formula	symmetry	theory	remark	energy of mixing from BaGa2Se4 and BaAl2Se4 in the Cccm structure [meV/atom]
BaAlGaSe$_4$	No. 40	LDA	doubtful: it includes the strain energy of another functional's geometry	1.510